DFT results

According to PBE+D3(BJ), a free-standing 2D crystal of Se2SnZn (#160) (1 layer) has a ΔH_f of -0.32 eV per atom.

At the PBE0@PBE level, the neutral O vacancy (VO) (site 4 of 6) in Hf3O8Zr (#25) (24-atom cell) shows a theoretical largest spacing between adjacent energy levels near the Fermi level of 3.342 eV and a theoretical energy gap between occupied and unoccupied states of 2.627 eV.

According to r²SCAN+rVV10, neutral Pt on the Sc site (PtSc) in CaPt4Sc (#216) (24-atom cell, from the pure elements) (remark: doubtful: it includes the strain energy of another functional's geometry) has a ΔE_f of 2.56 eV.

At the r²SCAN level, the neutral Te vacancy (VTe) in a sheet of GaGeTe (24-atom cell) (remark: doubtful) shows a VBM depth below vacuum of 4.87 eV.

According to PBE, In4As3N (P-43m) has a mean atomic volume of 25.6 Å³/atom.

According to LDA, a (100)-oriented GeNi2Si surface (#4) (13.6 Å film) has a mean nearest-neighbor separation of 2.313 Å, a geometric slab thickness excluding atomic radii of 12.50 Å and a smallest interatomic separation of 2.219 Å.

At the PBE level, a free-standing 2D crystal of GaInSeTe (remark: doubtful) shows an electron affinity of 4.53 eV.

At the PBE level, a (11-20)-oriented Bi2PbSn surface (#156) (7.6 Å film) shows a WF of 3.93 eV.